Computed values

## Nb2MoNi (Fm-3m)
hybrid DFT (HSE06) results
calculated VBM–CBM gap: 0.00 eV